crystal & space group & system & method & remark & result \\
\hline
sinoite (Si$_2$N$_2$O) & - & point defect Cr$_{Si}$, net spin 1 μB at charge +1 and 2 μB at charge 0 & r²SCAN & - & mass-weighted displacement ΔQ between charge states +1 and 0 1.14 amu^½ Å; peak atomic displacement for the +1/0 charge-state pair 0.12 Å \\
ordered Hf$_{0.5}$Zr$_{0.5}$O$_2$ & Pc & point defect V$_{Hf}$, net spin 0 μB at charge -2 and 1 μB at charge -3, in a metastable form at charge -3 & DD-r²SCAN & one charge is never the lowest (negative U) & mass-weighted displacement ΔQ between charge states -2 and -3 5.52 amu^½ Å; peak atomic displacement for the -2/-3 charge-state pair 1.05 Å \\
C & Fd-3m & point defect Ir$_{C}$, net spin 0 μB at charge +1 and 1 μB at charge 0 & HISS & - & mass-weighted displacement ΔQ between charge states +1 and 0 1.80 amu^½ Å; peak atomic displacement for the +1/0 charge-state pair 0.13 Å \\
α-quartz SiO$_2$ & - & Li$_{i}$-C$_{O}$ complex, net spin 0 μB at charge +3 and 1 μB at charge +2 & DD-r²SCAN & the same atoms are lower as another defect; one charge is never the lowest (negative U); the pair isn't bound at some charges; an unsure charge correction & mass-weighted displacement ΔQ between charge states +3 and +2 1.59 amu^½ Å; peak atomic displacement for the +3/+2 charge-state pair 0.14 Å \\
In_i near the a-Al$_2$O$_3$/a-InGaZn$_4$O$_7$ interface & - & 0.7 Å into the amorphous InGaZn4O7 from interface 2, bonded to 5 O at charge +3, bonded to 5 O at charge +1 & HSE & one site in one model; one charge is only metastable; the glass itself may hold the carrier; includes a wider rearrangement of the stack; the defect moves or rebonds away from this site; not converged with the cell's size; this method missed its lab check; includes rebonding & mass-weighted displacement ΔQ between charge states +3 and +1 10.0 amu^½ Å \\
rutile GeO$_2$ & - & point defect Tc$_{Ge}$, net spin 2 μB at charge +1 and 3 μB at charge 0 & HSE & - & mass-weighted displacement ΔQ between charge states +1 and 0 1.00 amu^½ Å; peak atomic displacement for the +1/0 charge-state pair 0.07 Å \\
diamond cubic Si & Fd-3m & Te on Si's site next to Te on Si's site, net spin 1 μB at charge +1 and 0 μB at charge 0 & HSE & depends on the cell's size & mass-weighted displacement ΔQ between charge states +1 and 0 0.84 amu^½ Å; peak atomic displacement for the +1/0 charge-state pair 0.05 Å \\
O_i near the SiO$_2$/4H-SiC(11-20) interface & - & 0.8 Å into the amorphous SiO2 from interface 1, bonded to 2 Si at charge +1, bonded to 2 Si at charge -2 & HSE & one site in one model; its rebonding leaves an atom further out short of a bond; the defect moves or rebonds away from this site; its depth differs with its charge; this method missed its lab check; includes rebonding & mass-weighted displacement ΔQ between charge states 0 and -1 12.2 amu^½ Å \\
As vacancy close to the interface between Al$_2$O$_3$ and the As-terminated GaAs(001) surface & - & 3.6 Å into the GaAs from interface 1, the upper As-terminated (001) face of GaAs against Al2O3, at a site bonded to 4 Ga & HSE & one site in one model; the defect moves or rebonds away from this site; not converged with the cell's size; this method missed its lab check; includes rebonding & mass-weighted displacement ΔQ between charge states -1 and -3 32.2 amu^½ Å \\
monoclinic ZrO2 & P21/c & Au on Zr's site, net spin 1 μB at charge -4 and 0 μB at charge -5 & HISS & it has rearranged away from the named sites; one charge is never the lowest (negative U); an unsure charge correction & mass-weighted displacement ΔQ between charge states -4 and -5 5.10 amu^½ Å; peak atomic displacement for the -4/-5 charge-state pair 0.38 Å \\
monoclinic Ga$_2$O$_3$ & - & H$_{i}$-C$_{O}$ complex, on the O site with 3 Ga neighbours at a mean 1.91 Å, net spin 1 μB at charge +2 and 0 μB at charge +1, in a metastable form at charge +1 & HSE & it has rearranged away from the named sites; one charge is never the lowest (negative U) & mass-weighted displacement ΔQ between charge states +2 and +1 3.21 amu^½ Å; peak atomic displacement for the +2/+1 charge-state pair 0.57 Å \\
single Ge vacancy in the near-interface region of GeO$_2$ on (001)-oriented Ge & - & 0.9 Å into the Ge from interface 1, at a site bonded to 2 Ge + 2 O & HSE & one site in one model; one charge is only metastable; the defect moves or rebonds away from this site; includes a wider rearrangement of the stack; not converged with the cell's size; this method missed its lab check; includes rebonding & mass-weighted displacement ΔQ between charge states 0 and -2 18.1 amu^½ Å \\
4H-SiC & - & Mg$_{Si}$-Mg$_{Si}$ complex, on the quasi-cubic site of Si and the quasi-cubic site of Si, net spin 2 μB at charge -2 and 1 μB at charge -3 & HSE & the spin is unsure; the pair isn't bound at some charges & mass-weighted displacement ΔQ between charge states -2 and -3 0.73 amu^½ Å; peak atomic displacement for the -2/-3 charge-state pair 0.06 Å \\
CaF$_2$ & Fm-3m & point defect Y$_{Ca}$, net spin 1 μB at charge 0 and 0 μB at charge -1, in a metastable form at charge -1 & HSE & one charge is never the lowest (negative U); one charge would lose its carrier to a band & mass-weighted displacement ΔQ between charge states 0 and -1 2.41 amu^½ Å; peak atomic displacement for the 0/-1 charge-state pair 0.12 Å \\
β-Si3N4 & P63/m & C on Si's site next to Ge on Si's site, net spin 0 μB at charge 0 and 1 μB at charge -1, in a metastable form at charge 0 & r²SCAN & - & mass-weighted displacement ΔQ between charge states 0 and -1 3.32 amu^½ Å; peak atomic displacement for the 0/-1 charge-state pair 0.49 Å \\
alpha-Al2O3 & R-3c & Pt on Al's site, net spin 1 μB at charge +2 and 0 μB at charge +1 & HSE & - & mass-weighted displacement ΔQ between charge states +2 and +1 1.09 amu^½ Å; peak atomic displacement for the +2/+1 charge-state pair 0.13 Å \\